Computed values

| crystal | symmetry | case | theory | remark | result |
|---|---|---|---|---|---|
| InSbSe3 | Cmc21 | +3% uniaxial strain along [100], other dimensions held | r2SCAN+D3(BJ) | - | mean nearest-neighbor separation 2.739 angstrom; d_min(Se–first shell) 2.681 angstrom; d_max from Se to its first coordination shell 3.082 angstrom |
| TaZr2Mn | Immm | - | MACE-MPA-0 (machine-learned potential) | without LO-TO splitting | ω_max(Γ) 215 cm-1 |
| CaCdSn3O8 | Cm | - | PBEsol | doubtful | hole effective mass (harmonic mean over directions) 4.160 m_0 |
| BiCa2ScO6 | R3 | - | r2SCAN+D3(BJ)-ATM | - | total (electronic + ionic) dielectric constant 16.1 |